First-principles data

spinel cadmium aluminate [Fd-3m, cubic], wavelength: 213, thickness: 1000, diameter: 30, bias: 2, gap: G0W0, bands: semilocal; G₀W₀@r2SCAN, with r2SCAN's spin-orbit correction; calculated energy gap of the photodiode's absorbing layer 5.45 eV
β-copper(II) orthovanadate; r2SCAN+U; shear modulus 46 GPa; Young's modulus 117 GPa
InGe2Te4 [R-3m, rhombohedral]; DFT-r2SCAN; transport spin polarisation Pt (negative for minority spin) 0.00 %; ħω_p (minimum over directions) 3.19 eV; ħω_p (largest principal component) 3.70 eV; ρλ product 26.0 10⁻¹⁶ Ω m²; resistivity–mean free path product along the most favorable axis 24.1 10⁻¹⁶ Ω m²; ρ0λ along the worst transport axis 30.6 10⁻¹⁶ Ω m²
YIrSeS2 [Pnma, orthorhombic]; HSE06+D3; calculated smallest direct band-gap energy Eg,dir 1.89 eV; calculated E_gap with SO coupling 1.81 eV; density 7.80 g/cc; energy relative to competing phases 31 meV per atom
CuHg2GaSe4 [I-42m, tetragonal]; DFT-HSE06; calculated Eg 0.51 eV
BaMn3 [P6_3/mmc, hexagonal]; DFT-r2SCAN; heat of formation 0.30 eV per atom
IrBe2 [I4/mmm, tetragonal]; DFT-r2SCAN; average volume per atom 10.1 Å³ per atom
Hf2TaCo20B6 [Fm-3m, cubic]; DFT-r2SCAN; shear modulus 112 GPa; Young's modulus 287 GPa